L12 HfPt3 by LDA → ΔHf -1.16 eV/atom [measured: HfPt3 (P63/mmc): formation enthalpy = -1.33 eV/atom (298 K)]